Computed values

Task: estimate the transition-state theory on HSE06-D3(BJ)//r2SCAN+rVV10 with a ωB97M-V cluster correction result for the reaction O-H* + SiMe2(OMe)2 → O-SiMe2(OMe)* + MeOH (first ligand exchange) on (101) surface of α-cristobalite SiO2 with 4.9 Q³ silanols per nm² (cell area 1.63 nm²) (remark: r2SCAN+rVV10 missed its lab check on barriers; a higher saddle may lie on the way).
Answer: log10 of the first-order rate constant in s⁻¹ for barrier crossing from the adsorbed state at 100 °C -3.6, log10 of the first-order rate constant in s⁻¹ for barrier crossing from the adsorbed state at 200 °C -0.3, log10 of the first-order rate constant in s⁻¹ for barrier crossing from the adsorbed state at 300 °C 1.9 and log10 of the first-order rate constant in s⁻¹ for barrier crossing from the adsorbed state at 400 °C 3.4